Calculated properties

Q: What does PET-OMat-S (machine-learned potential) give for Ti4AuZn (space group P4/mmm)?
A: The ΔEf is -0.28 eV/atom.